{"formula": "MoO4Zn2", "sg": "C2/c", "case": "+2.4% uniaxial deformation along [010]", "xc": "HSE06", "calculated bandgap [eV]": 1.17}
{"formula": "MoS6SnTa", "sg": "P3m1", "case": "pressurized to 4.5 GPa", "xc": "HSE06", "calculated bandgap [eV]": 0.00}
{"formula": "CaF6InV", "sg": "P312", "case": "+2% axial strain along [0001] at fixed cross-section", "xc": "HSE06", "calculated bandgap [eV]": 3.48}
{"formula": "CdPb3Te4", "sg": "Amm2", "xc": "HSE06", "calculated bandgap [eV]": 0.75}
{"formula": "AlCoCuRu", "sg": "P4mm", "xc": "HSE12s", "calculated bandgap [eV]": 0.00}
{"formula": "BaO3Pb2", "sg": "C2/c", "case": "pressurized to 2 GPa", "xc": "r²SCAN", "calculated bandgap [eV]": 2.07}
{"formula": "NiPd2", "sg": "I4/mmm", "case": "in the ferromagnetic phase", "xc": "rVV10", "calculated bandgap [eV]": 0.00}
{"formula": "Zn4SSe2Te", "sg": "R3m", "xc": "HSE06", "calculated bandgap [eV]": 1.39}
{"formula": "Fe5SiZn2", "sg": "Cmmm", "xc": "HSE06", "remark": "not the ground state", "calculated bandgap [eV]": 0.00}
{"formula": "Hg2MgO3", "sg": "Cmc21", "xc": "LDA+U", "calculated bandgap [eV]": 0.00}
{"formula": "Ir3MoNb4", "sg": "I4/mmm", "xc": "PBEsol", "calculated bandgap [eV]": 0.00}
{"formula": "Ir2La", "sg": "Fd-3m", "xc": "HSE06", "calculated bandgap [eV]": 0.00, "expt.": "band gap = 0 eV (a metal, no gap)"}